Computed values

When the point defect Zr_La in orthorhombic La2CuGaSe5 (space group Cmc21) (lattice site 4a (0 0.12 0), growth environment most favourable for its incorporation) is calculated with r2SCAN+rVV10 with HSE06 band edges (remark: further charges may be stable), the defect formation enthalpy with the Fermi energy at midgap is 1.31 eV.

We ran r2SCAN with HSE06 band edges on the point defect P_Si in monoclinic Cu2ZnSiS4 (space group Pc) (growth conditions most conducive to defect formation) and found that its defect formation enthalpy with the Fermi energy at midgap is 1.34 eV.

We ran r2SCAN with HSE06 band edges on the point defect Ni_Sr in orthorhombic Sr2Si (4c site at fractional coordinates (0.15, 0.25, 0.58), growth optimized for forming this defect) (remark: further charges may be stable) and found that its defect formation enthalpy with the Fermi energy at midgap is 2.43 eV.

We ran r2SCAN with HSE06 band edges on Zr on La's site in La2ScAlO6 (space group P21/c) (in the growth that favours it most) and found that its defect formation enthalpy with the Fermi energy at midgap is 0.49 eV.